Simulation summary

We ran r²SCAN on Cu2NiSn in Pmmn and found that its Sn 5p orbital occupancy per atom is 3.2 and its tin 5p band centre (filled states only, Fermi level at zero) is -4.29 eV.

When Tl3PuSb2Te6 in C2/m is calculated with r2SCAN+rVV10, the Sb 5s orbital occupancy per atom is 1.9, the mean energy of the filled antimony 5s states measured from the valence band edge is -8.70 eV, the Sb 5p orbital occupancy per atom is 2.6, the Te 5s orbital occupancy per atom is 1.7, the mean energy of the filled tellurium 5s states measured from the valence band edge is -10.90 eV and the Te 5p orbital occupancy per atom is 4.3.

When C5H7N3OS in P-1 is calculated with r2SCAN+rVV10, the N 2p orbital occupancy per atom is 3.5, the mean energy of the filled nitrogen 2p states measured from the valence band edge is -3.59 eV, the S 3p orbital occupancy per atom is 3.9 and the mean energy of the filled sulfur 3p states measured from the valence band edge is -2.61 eV.

When CsRbAu2ZrTe4 in P2 is calculated with r2SCAN+rVV10, the Zr 4d orbital occupancy per atom is 3.0, the mean energy of the filled zirconium 4d states measured from the valence band edge is -2.19 eV, the Te 5s orbital occupancy per atom is 1.8, the mean energy of the filled tellurium 5s states measured from the valence band edge is -11.01 eV, the Te 5p orbital occupancy per atom is 4.7 and the mean energy of the filled tellurium 5p states measured from the valence band edge is -2.35 eV.

We ran r²SCAN on Hf2ZrPd4As4 in Pm and found that its As 4s orbital occupancy per atom is 1.5, its arsenic 4s band centre (filled states only, Fermi level at zero) is -12.06 eV, its As 4p orbital occupancy per atom is 3.7 and its arsenic 4p band centre (filled states only, Fermi level at zero) is -4.16 eV.

We ran r2SCAN+rVV10 on CsMnBi in P4/nmm and found that its Bi 6p orbital occupancy per atom is 4.5 and its mean energy of the filled bismuth 6p states measured from the valence band edge is -1.74 eV.

We ran r²SCAN on Sc4Al3Ge in Pmm2 and found that its Sc 3d orbital occupancy per atom is 1.8, its scandium 3d band centre (filled states only, Fermi level at zero) is -1.30 eV, its Al 3p orbital occupancy per atom is 2.5, its aluminum 3p band centre (filled states only, Fermi level at zero) is -2.15 eV, its Ge 4s orbital occupancy per atom is 1.3 and its germanium 4s band centre (filled states only, Fermi level at zero) is -8.82 eV.

We ran r2SCAN+rVV10 on C12H14BrNO2 in P2_1 and found that its N 2p orbital occupancy per atom is 3.2, its mean energy of the filled nitrogen 2p states measured from the valence band edge is -5.37 eV, its Br 4p orbital occupancy per atom is 5.0 and its mean energy of the filled bromine 4p states measured from the valence band edge is -2.85 eV.

We ran r²SCAN on CaLa2Zn4Si4 in Immm and found that its La 5d orbital occupancy per atom is 2.6, its lanthanum 5d band centre (filled states only, Fermi level at zero) is -2.53 eV, its La 4f orbital occupancy per atom is 0.2, its lanthanum 4f band centre (filled states only, Fermi level at zero) is -1.95 eV, its Zn 3d orbital occupancy per atom is 9.9 and its zinc 3d band centre (filled states only, Fermi level at zero) is -7.86 eV.

When TlAg2InCl6 in R3 is calculated with r2SCAN+rVV10, the Tl 6s orbital occupancy per atom is 2.0, the mean energy of the filled thallium 6s states measured from the valence band edge is -3.56 eV, the Tl 6p orbital occupancy per atom is 0.7, the Ag 4d orbital occupancy per atom is 9.9, the mean energy of the filled silver 4d states measured from the valence band edge is -1.94 eV and the In 5s orbital occupancy per atom is 0.8.

When CdZnS2 in I-42d is calculated with r²SCAN, the Cd 4d orbital occupancy per atom is 10, the mean energy of the filled cadmium 4d states measured from the valence band edge is -7.68 eV, the Zn 3d orbital occupancy per atom is 10, the mean energy of the filled zinc 3d states measured from the valence band edge is -5.99 eV, the S 3p orbital occupancy per atom is 5.2 and the mean energy of the filled sulfur 3p states measured from the valence band edge is -2.27 eV.

When ScHf5Ru4 in P4/mmm is calculated with r²SCAN, the Sc 3d orbital occupancy per atom is 1.9, the scandium 3d band centre (filled states only, Fermi level at zero) is -1.25 eV, the Hf 5d orbital occupancy per atom is 2.9, the hafnium 5d band centre (filled states only, Fermi level at zero) is -2.84 eV, the Ru 4d orbital occupancy per atom is 7.4 and the ruthenium 4d band centre (filled states only, Fermi level at zero) is -3.00 eV.

We ran r2SCAN+rVV10 on La7Co2Bi3 in Cmmm and found that its Bi 6s orbital occupancy per atom is 1.7, its bismuth 6s band centre (filled states only, Fermi level at zero) is -10.86 eV, its Bi 6p orbital occupancy per atom is 3.7 and its bismuth 6p band centre (filled states only, Fermi level at zero) is -2.44 eV.

When CmTlPo2 in R-3m is calculated with r2SCAN+rVV10, the per-atom curium 6d orbital population (occupied states) is 1.9, the ε_6d − E_VBM (Cm, occupied states) is -3.05 eV, the per-atom curium 5f orbital population (occupied states) is 7.1, the ε_5f − E_VBM (Cm, occupied states) is -4.09 eV, the Tl 6s orbital occupancy per atom is 1.9 and the mean energy of the filled thallium 6s states measured from the valence band edge is -5.47 eV.

When KInGa2I4 in P2/m is calculated with r2SCAN+rVV10, the K 3p orbital occupancy per atom is 6.0, the mean energy of the filled potassium 3p states measured from the valence band edge is -14.21 eV, the In 5s orbital occupancy per atom is 1.9, the mean energy of the filled indium 5s states measured from the valence band edge is -3.38 eV, the In 5p orbital occupancy per atom is 1.0 and the Ga 4s orbital occupancy per atom is 2.0.

When C12H9BrO in Cc is calculated with r2SCAN+rVV10, the C 2p orbital occupancy per atom is 2.8, the mean energy of the filled carbon 2p states measured from the valence band edge is -4.79 eV, the H 1s orbital occupancy per atom is 0.7, the mean energy of the filled hydrogen 1s states measured from the valence band edge is -5.86 eV, the O 2p orbital occupancy per atom is 4.3 and the mean energy of the filled oxygen 2p states measured from the valence band edge is -5.14 eV.

When BaHf(BO3)2 in R-3c is calculated with r²SCAN, the O 2p orbital occupancy per atom is 5.0 and the mean energy of the filled oxygen 2p states measured from the valence band edge is -2.71 eV.

When Ni7AlSb2As2 in I4/mmm is calculated with r²SCAN, the Sb 5p orbital occupancy per atom is 3.3, the antimony 5p band centre (filled states only, Fermi level at zero) is -3.77 eV, the As 4s orbital occupancy per atom is 1.7, the arsenic 4s band centre (filled states only, Fermi level at zero) is -11.45 eV, the As 4p orbital occupancy per atom is 3.7 and the arsenic 4p band centre (filled states only, Fermi level at zero) is -3.75 eV.

We ran r²SCAN on La3Ag2Al7 in R-3m and found that its Al 3p orbital occupancy per atom is 2.2 and its aluminum 3p band centre (filled states only, Fermi level at zero) is -2.90 eV.

We ran r²SCAN on CaBi2O4 in R3m and found that its Bi 6s orbital occupancy per atom is 1.8, its mean energy of the filled bismuth 6s states measured from the valence band edge is -8.73 eV, its Bi 6p orbital occupancy per atom is 1.4, its mean energy of the filled bismuth 6p states measured from the valence band edge is -4.15 eV, its O 2p orbital occupancy per atom is 5.1 and its mean energy of the filled oxygen 2p states measured from the valence band edge is -2.87 eV.

We ran r²SCAN on Ca3Pt8Au in R3m and found that its Pt 5d orbital occupancy per atom is 9.1, its platinum 5d band centre (filled states only, Fermi level at zero) is -3.18 eV, its Au 5d orbital occupancy per atom is 9.8 and its gold 5d band centre (filled states only, Fermi level at zero) is -3.64 eV.

We ran r²SCAN on Hf3Zr2Pt2 in C2/m and found that its Hf 5d orbital occupancy per atom is 3.0, its hafnium 5d band centre (filled states only, Fermi level at zero) is -2.27 eV, its Zr 4d orbital occupancy per atom is 3.0, its zirconium 4d band centre (filled states only, Fermi level at zero) is -1.52 eV, its Pt 5d orbital occupancy per atom is 8.8 and its platinum 5d band centre (filled states only, Fermi level at zero) is -4.51 eV.

When ScRhSn2 in Cmcm is calculated with r²SCAN, the Sc 3d orbital occupancy per atom is 1.8, the scandium 3d band centre (filled states only, Fermi level at zero) is -2.09 eV, the Rh 4d orbital occupancy per atom is 8.5, the rhodium 4d band centre (filled states only, Fermi level at zero) is -2.90 eV, the Sn 5s orbital occupancy per atom is 1.4 and the tin 5s band centre (filled states only, Fermi level at zero) is -8.18 eV.

We ran r²SCAN on Ca2AuGeSi2 in Fmmm and found that its Si 3p orbital occupancy per atom is 3.4 and its silicon 3p band centre (filled states only, Fermi level at zero) is -3.39 eV.